{"compound": "SiBrI* ⟶ SiBr* + I* on the Si-terminated ZrSi2(021) surface (c < a < b)", "method": "r2SCAN+rVV10//rev-vdW-DF2", "remark": "the same calculation in rev-vdW-DF2 missed its lab check", "activation barrier relative to the adsorbed reactant [eV]": 0.19}
{"compound": "4H-CSi", "system": "pair made of carbon-site oxygen and silicon-site scandium, 4H host, defect with charge -1 and Cs point-group symmetry", "method": "DFT-r2SCAN", "average distance between the defect O atom and 2 neighboring Si atoms [Å]": 1.675, "net integrated spin magnetization [μ_B]": 0}